Calculations on the recoil ejection of F from the surface of HF-treated Si(110) (starting termination of one H per top Si, uptake of 4.8 HF per nm²) (outermost F atom with 1 F-Si bond to the surface, recoil along the outward surface normal, 1.25 nm² cell, 0 K) with r2SCAN molecular dynamics (remark: not checked against measurements) yield an outward kinetic energy left to the F once it has escaped (estimated after a recoil of 8.576 eV) of 0.67 eV and an outward kinetic energy left to the F once it has escaped (estimated after a recoil of 9.686 eV) of 2.12 eV.
With r2SCAN molecular dynamics, we obtain for the recoil ejection of F from the surface of initially bare diamond(100), with symmetric dimers (2×1), then modified (added F: 15.8 per nm²) (outermost F atom with 1 F-C bond to the surface, recoil along the outward surface normal, 1.01 nm² cell, 0 K) (remark: not checked against measurements) an outward kinetic energy left to the F once it has escaped (estimated after a recoil of 5.482 eV) of 0.04 eV, an outward kinetic energy left to the F once it has escaped (estimated after a recoil of 5.784 eV) of 0.35 eV and an outward kinetic energy left to the F once it has escaped (estimated after a recoil of 6.916 eV) of 1.55 eV.
Calculations on the recoil ejection of F from the surface of F-modified MgO(100) (O → 2 F, 0.7 per nm²), initially bare (momentum imparted along the outward normal to the topmost atom, F, held to the surface by 2 F-Mg bonds, 1.41 nm² surface cell at 0 K) with r2SCAN molecular dynamics (remark: not checked against measurements) yield an outward kinetic energy left to the F once it has escaped (estimated after a recoil of 7.581 eV) of 0.44 eV and an outward kinetic energy left to the F once it has escaped (estimated after a recoil of 9.98 eV) of 2.78 eV.